DFT results

According to r²SCAN, V3W2Cr4 (P-3m1) has a volume of 13 Å³/atom.
According to r²SCAN, Ga3O3N (P1) has a volume of 13 Å³/atom.